Calculated properties

compound	space group	system	functional	remark	result
Ru	Fm-3m, no. 225	relaxed [100] tensile loading at a fixed hydrostatic pressure of 4 GPa, with the pressurized crystal as the stress and strain reference	DFT-r2SCAN	-	frequency of the softest non-translational phonon mode in a small supercell under 5% tensile strain (negative values denote imaginary modes) 2.60 THz
Mo-Al compound Mo3Al	Pm-3n, no. 223	Cr3Si prototype, [111] tensile loading, all other stresses zero	DFT-r2SCAN	-	frequency of the softest non-translational phonon mode in a small supercell under 20% tensile strain (negative values denote imaginary modes) 0.98 THz
Co-Al compound CoAl	Pm-3m, no. 221	constant hydrostatic P = −2 GPa, tension ∥ [111], other σ_ij relaxed, σ and ε referenced to the state under P alone	DFT-r2SCAN	run without spin, though a magnetic state lies lower at the highest stress	frequency of the softest non-translational phonon mode in a small supercell under 20% tensile strain (negative values denote imaginary modes) 2.08 THz
TiSi2	P6222	C40 structure, in shear on (0001) along [-12-10], other stresses relaxed	DFT-r2SCAN	-	lowest zone-center optical phonon frequency at 17.5% shear strain (negative if imaginary) 4.17 THz; lowest zone-center optical phonon frequency at 24.5% shear strain (negative if imaginary) 3.44 THz